a Si vacancy near the interface of pseudomorphic Si0.75Ge0.25 on Si(001), 7.6 Å into the Si0.75Ge0.25 from interface 1, at a site bonded to 1 Ge + 3 Si by HISS (remark: one site in one model; shallow levels aren't counted) -> stable charge with the Fermi level at the VBM of Si0.75Ge0.25 1 e, stable charge with the Fermi level at the CBM of Si0.75Ge0.25 -2 e
clean Co(0001), bis(ethylcyclopentadienyl)ruthenium adsorbed on a full inhibitor layer of acetic acid (bound by AcOH → C2H3O2* + ½ H2; 6.8 per nm²), less one molecule per cell,, 1.47 nm² cell by optB88-vdW//r2SCAN+rVV10 (remark: not checked against measurements) -> molecular adsorption energy (negative if bound) -1.10 eV